DFT results

Within rev-vdW-DF2, an isolated Cu adatom on H-terminated Si(100)-(2×1) (one H per dimer atom) (remark: the same calculation in r2SCAN+rVV10 missed its lab check on barriers; the adatom is metastable, as it's lower once it enters or rearranges the surface; it may sink or react before it hops) is found to have an activation energy for adatom hopping along the easiest direction of 0.238 eV.
Within transition-state theory on HSE06-D3(BJ)//r2SCAN+rVV10, (benzene)(1,3-cyclohexadiene)ruthenium adsorbed on a full inhibitor layer of (dimethylamino)trimethylsilane (bound by SiMe3(NMe2) + H* → SiC3H9* + C2H7N; 2.8 per nm²) on amorphous SiO2 with 4.1 OH/nm² (surface cell area 1.45 nm², p = 10 Pa) (remark: not checked against measurements; one patch of a glass that a learned potential made; the slab has a lower form; with estimated vibrations) is found to have a log10(θ) at adsorption-desorption equilibrium for the intact molecule, 250 °C, reactions ignored of -8.3.
A Ga atom (bonded to 4 O; 3.21 Å from the defect) at an O vacancy (charge 0; the missing O was bonded to 2 In and 1 Zn; nearest metals In at 1.3 Å, In at 2.2 Å, Zn at 2.8 Å, Ga at 3.2 Å and In at 3.5 Å) in amorphous In-Ga-Zn oxide (In:Ga:Zn = 3:1:1) was studied in HSE06 on r2SCAN geometries (remark: such values missed their lab check; a learned potential made the glass; includes a lasting rearrangement of the glass), where its gallium-71 quadrupolar coupling C_Q equals -16.1 MHz.
Al vacancy migration in Ta2AlC [P63/mmc, No. 194] (host-atom diffusion) was studied in RPBE on r2SCAN geometries (remark: not checked against measurements; activation energies built on it missed their lab check), where its barrier to migration parallel to the (001) plane equals 0.64 eV.
N_O in amorphous In-Ga-Zn-O (In:Ga:Zn = 2:1:2) (where the removed O had bonds to Zn (1.88 Å), Ga (2.07 Å) and In (2.16 and 2.34 Å)) was studied in HSE06 hybrid DFT (remark: a learned potential made the glass; not checked against measurements, and a related check on crystals missed; the RPA puts such levels lower in energy; one site in one model), where its E_CBM - E(+1/−1) equals 0.71 eV.
Ni on Ga's site in wurtzite GaN [P63mc] (neutral, 3 unpaired electrons) was studied in r2SCAN meta-GGA, where its smallest eigenvalue of the on-site force-constant matrix of Ni equals 14.4 eV/Å², its middle eigenvalue of the on-site force-constant matrix of Ni equals 14.9 eV/Å² and its on-site IFC of Ni (stiffest axis) equals 14.9 eV/Å².
An N atom (in C6H18N3Sn; bonded to 2 C and Sn, and to Al of the surface) of reacted Sn(NMe2)4 (split into C6H18N3Sn (on Al and Ru) and C2H6N (on Al and Ru)) on bare RuAl(110) (coverage 1.00 per nm²) was studied in r2SCAN on r2SCAN+rVV10 geometries (remark: other products may be lower), where its Bader atomic charge q(N) in the electronic ground state equals -1.38 e, its Bader charge on N in the core-hole state, including the charge of the hole equals -1.28 e and its gain in QTAIM electron population of the adsorbate due to the core hole (exaggerates the charge transfer) equals 0.58.
Within ωB97M-V/SMD//B3LYP-D4, the aqueous cleavage of the Si-N bond of SiF3-NHSiH3 (a cluster model of silicon nitride) by water (helped by acetic acid) (3 further explicit waters, etchant at 1 mol/L, associative path) (remark: this method missed its lab check) is found to have a free energy of the pre-reaction complex with respect to the isolated reactants at 25 °C of 20.6 kJ mol⁻¹, a Gibbs free energy at 25 °C of adduct intermediate Int1 referenced to the infinitely separated reactants of 6.2 kJ mol⁻¹, a Gibbs free energy of the second intermediate (adduct) relative to the separated reactants at 25 °C of 7.1 kJ mol⁻¹, a ΔG‡ of TS3 (step with 2 H transfers) with respect to the separated reactants at 25 °C of 24.9 kJ mol⁻¹, a Gibbs energy of the third reaction intermediate (adduct) minus the summed Gibbs energies of the individual reactants at 25 °C of -15.2 kJ mol⁻¹ and a ΔG(separated reactants → product complex) at 25 °C of -46.8 kJ mol⁻¹.